Simulation summary

When TlSn30TcSe32 in P1 is calculated with r2SCAN+rVV10, the theoretical density is 6.13 g/cm³, the decomposition energy (negative if stable) is 37 meV/atom, the cohesive energy (E_coh) is 3.56 eV atom⁻¹ and the N(EF) is 0.00 per eV per atom.
We ran DFT-r2SCAN on Ta4Ru5 in I4/mmm and found that its theoretical density is 14.46 g/cm³, its decomposition energy (negative if stable) is 88 meV/atom, its cohesive energy (E_coh) is 7.36 eV atom⁻¹ and its N(EF) is 0.74 per eV per atom.